First-principles data

formula & symmetry & case & functional & remark & result \\
\hline
wurtzite AlN & - & Zr_Al–Nᵢ center, charge -1, spin 1/2, about C1 symmetry, nucleus: N with 2 Al at 1.78 to 1.89 Å and 1 Zr at 2.04 Å, part of the defect and with the most spin & r²SCAN on HSE06 geometries & this charge is never the stable one; in a test radical the isotropic part was over 25% off the all-electron value & a_iso(¹⁴N) 37.0 MHz; ¹⁴N anisotropic hyperfine constant b (A∥ = a + 2b) 20.9 MHz \\
c-BN & - & Be_B–Hᵢ center, charge -1, spin 1/2, about C3v symmetry, nucleus: N with 3 B at 1.52 Å and 1 Be at 1.64 Å, 3.13 Å from the atom with the most spin & r²SCAN on HSE06 geometries & this charge is never the stable one; in a test radical the isotropic part was over 25% off the all-electron value & a_iso(¹⁴N) 8.74 MHz; ¹⁴N anisotropic hyperfine constant b (A∥ = a + 2b) 0.60 MHz \\
wurtzite GaN & P6₃mc, No. 186 & Ag_Ga center, charge -1, spin 1/2, about C3v symmetry, nucleus: N with 4 Ga at 1.96 Å, 5.35 Å from the atom with the most spin & PBEsol on HSE06 geometries & - & a_iso(¹⁴N) 6.31 MHz; ¹⁴N anisotropic hyperfine constant b (A∥ = a + 2b) 0.40 MHz; C_Q(¹⁴N) 0.08 MHz; spin density integrated over the atom's Voronoi cell 0.011 electrons \\